We ran transition-state theory on rev-vdW-DF2//r2SCAN+rVV10 (no better than guessing on published processes) on the initial uptake of bis(cyclopentadienyl)dihydridomolybdenum after the inhibitor aniline (100 Pa; a layer with a one-molecule gap in each cell wherever it stays) on bare W(110) versus amorphous Si3N4 with 4.3 NH2 and 4.3 NH per nm² (precursor at 10 Pa) (remark: this method missed its lab check on sticking probabilities; first steps on ideal surfaces, not a film's selectivity; one patch of a glass that a learned potential made; the slab has a lower form; this approach missed its lab check on selectivity; uptake on W(110) may be too high) and found that its log10 uptake rate on W(110) minus log10 uptake rate on Si3N4 at 150 °C is 21.3, its log10 uptake rate on W(110) minus log10 uptake rate on Si3N4 at 250 °C is 18.3 and its log10 uptake rate on W(110) minus log10 uptake rate on Si3N4 at 350 °C is 16.2.